## YbMg<sub>2</sub>Sb<sub>2</sub> in P-3m1
MACE-MPA-0 (machine-learned potential) results
energy of formation: -0.71 eV/atom

## Zr<sub>2</sub>Co<sub>2</sub>BiSb in P-4m2, 2 + 2 superlattice
PET-OMat-S (machine-learned potential) results
energy of formation: -0.58 eV/atom

## TaMoInC in P-6m2
MS0 results
energy of formation: -0.15 eV/atom

## Au<sub>2</sub>Ga<sub>2</sub>TeSe<sub>3</sub> in C2
vdW-DF3-opt2 results
energy of formation: -0.24 eV/atom

## Na<sub>2</sub>SnZrS<sub>4</sub> in P2/m
optB86b-vdW results
remark: doubtful: it includes the strain energy of another functional's geometry
energy of formation: -1.34 eV/atom

## CsRbLi<sub>4</sub>BiSb in Pmm2
DFT (LDA) results
energy of formation: -0.61 eV/atom

## double perovskite Ba2YSbO6 in Fm-3m
DFT-PBEsol results
energy of formation: -2.83 eV/atom

## Al<sub>3</sub>Co<sub>2</sub> in P-3m1
DFT (r2SCAN) results
energy of formation: -0.36 eV/atom